When Sc2OsAg2 (I4/mmm) is calculated with phonons alone in PBEsol, at 300 K, the electron mean free path λ (300 K) is 11.5 nm. When Ca2Pt (#225) is calculated with phonons alone in PBEsol, at 300 K, the electron mean free path λ (300 K) is 35.8 nm.